## the reaction NH3* → NH2* + H* on Mo(321) precovered with 2.4 (Cp) per nm², 1.67 nm² cell
optB88-vdW//rev-vdW-DF2 results
remark: the same calculation in rev-vdW-DF2 missed its lab check on clean surfaces' barriers; the layer rearranges into a lower form than its reference; the layer has a lower arrangement that the search missed
reverse activation barrier from the separately adsorbed products: 2.15 eV

## the reaction Si3H8* → SiH3SiH2* + SiH3* on Ni/Si-terminated NiSi(111) precovered with 0.6 iPr-dad per nm², 1.54 nm² cell, iPr-dad: 1,4-diisopropyl-1,4-diazabutadiene
r2SCAN+rVV10//rev-vdW-DF2 results
remark: the same calculation in rev-vdW-DF2 missed its lab check on clean surfaces' barriers; a lower path, on which other bonds change too, may exist
reverse activation barrier from the separately adsorbed products: 1.99 eV
energy of the transition state relative to the gas-phase reactant: -0.31 eV

## the reaction Si3H8* → SiH3SiHSiH3* + H* on Si-terminated Mo3Si(110) precovered with 8.9 Si per nm², 1.35 nm² cell
RPBE//rev-vdW-DF2 results
remark: the barrier may be too low, as DFT didn't follow the whole path
reverse activation barrier from the separately adsorbed products: 1.73 eV
energy of the transition state relative to the gas-phase reactant: 0.99 eV